compound & system & theory & remark & result \\
\hline
transition state of the gas-phase protolysis SiI2(CH3)(N(CH3)2) + HI → SiI3N(CH3)2 + CH4 & singlet pathway & ωB97X-D3(BJ) & - & breaking silicon–carbon bond distance 2.28 Å; Si–C Mayer BO (bond being broken) 0.50; breaking hydrogen–iodine bond distance 2.22 Å; H–I Mayer BO (bond being broken) 0.31; interatomic distance R(Si-I) of the incipient bond 3.21 Å; forming-bond Si-I Mayer BO 0.35 \\
the transition state of the gas-phase reaction Hf(N(CH3)2)3Cp + cyclo[NHSiH2NHSiH2] → Hf(NHSiH2NHSiH2(cyclo[CHCHCHCHCH]))(N(CH3)2)3 & singlet path; second reactant: a molecular model of a silazane ring of two Si; surface modeled: silicon nitride & ωB97X-D3(BJ) & another of the model's groups binds in the highest saddle, which may lie too low & interatomic distance R(Si-C) of the incipient bond 2.29 Å; forming-bond Si-C Mayer BO 0.46 \\
metathesis reaction SiH2ClCH3 + Al(CH3)3 → SiH2(CH3)2 + Al(CH3)2Cl in the gas phase & - & ωB97X-D3(BJ) & - & new Si–C bond length in the first product 1.87 Å; MBO(Si–C) for the new bond in the first product 1.10; Hirshfeld charge of Si in the first product 0.34 e; Al–Cl internuclear separation for the new bond in the second-listed product 2.11 Å; Mayer bond order (MBO) of the newly formed Al–Cl bond in the second product 1.14; partial atomic charge of aluminum in the second product (Hirshfeld method) 0.58 e \\
intermediate in the aqueous cleavage of the Si-C bond of Si(OH)F2-CH2SiH3 (a cluster model of SiC or SiCO) by HF with H3O⁺ & 3 further explicit waters, etchant at 1 mol/L, its parts already together, associative path; at this point: adduct & B3LYP-D4/C-PCM & - & r(Si–C_leaving) 1.860 Å \\